DD-PBE0 on HSE06 geometries gives Mg on B's site in h-BN in P63/mmc (at the measured lattice, charge +1, spin 1, about C3v symmetry, nucleus: B with 3 N at 1.43 to 1.45 Å, 1.43 Å from the atom with the most spin, mean of 6 alike) a ¹¹B isotropic HFCC of -5.65 MHz, an A<sub>dip</sub>(¹¹B) (A∥ = A<sub>iso</sub> + 2A_dip) of 2.23 MHz, a C<sub>Q</sub>(¹¹B) of 3.73 MHz and a Voronoi spin population of the atom of 0.006 electrons.